Calculated properties

According to RPBE//rev-vdW-DF2, Al(CH₃CH(CH₂)CH₃)2I* ⟶ Al(CH₃CH(CH₂)CH₃)2* + I* over Al-terminated D023-ZrAl₃(110) (remark: this method puts whole depositions too far uphill) has a ΔE_rxn (species adsorbed separately) of -0.37 eV.